Computed values

Q: What does r2SCAN give for CuZn14Ga3Al6TaV7N32 (space group No. 1)?
A: The formation energy with respect to competing phases is 26 meV/atom.

Q: What does r²SCAN+rVV10 give for Li2Cr2O7 (space group No. 2)?
A: The formation energy with respect to competing phases is 16 meV/atom.

Q: What does r2SCAN give for Mg5RhPd5Bi (space group No. 47) (remark: with spin-orbit coupling)?
A: The formation energy with respect to competing phases is 57 meV/atom.

Task: estimate the r²SCAN+rVV10 result for NaHf4Cu2Si4As2Se2Cl (space group No. 139) (remark: with spin-orbit coupling).
Answer: formation energy with respect to competing phases 41 meV/atom

Q: What does r2SCAN give for rocksalt MnN (space group No. 225)?
A: The formation energy with respect to competing phases is -98 meV/atom and the total DOS at the Fermi energy is 0.31 per eV per atom.

Task: estimate the r2SCAN result for Sc4Nb4F27 (space group P-1).
Answer: formation energy with respect to competing phases 33 meV/atom

Q: What does r²SCAN+rVV10 give for Bi2HgO4 (space group No. 14)?
A: The formation energy with respect to competing phases is 48 meV/atom.

Task: estimate the r2SCAN result for MgZnGeSeBrCl3 (space group No. 156).
Answer: formation energy with respect to competing phases 44 meV/atom

Task: estimate the HSE06 result for Sr7Bi2Sn23O32 (space group No. 1) (remark: with spin-orbit coupling).
Answer: formation energy with respect to competing phases 132 meV/atom

Task: estimate the r²SCAN+U result for WAs2O7 (space group No. 1).
Answer: formation energy with respect to competing phases 83 meV/atom

Q: What does r²SCANh give for Ag47BiS24 (space group No. 38)?
A: The formation energy with respect to competing phases is 22 meV/atom.

Q: What does r²SCAN+U give for Fe3V2O8(AsO4) (space group No. 63)?
A: The formation energy with respect to competing phases is 7 meV/atom.

Q: What does r²SCAN+rVV10 give for Cs3Sc8Zr4O8N8 (space group Cm)?
A: The formation energy with respect to competing phases is 35 meV/atom, the crystal binding energy relative to isolated atoms is 6.57 eV/atom and the total DOS at the Fermi energy is 0.12 per eV per atom.

Task: estimate the r²SCAN+rVV10 result for Ba4N2I (space group No. 166).
Answer: formation energy with respect to competing phases 8 meV/atom

Q: What does r²SCAN+U give for KCu3Ni3Sc(P2O7)4 (space group No. 3)?
A: The formation energy with respect to competing phases is 34 meV/atom.

Task: estimate the r2SCAN result for AgPd3S4 (space group P2/m).
Answer: formation energy with respect to competing phases 26 meV/atom and total DOS at the Fermi energy 0.28 per eV per atom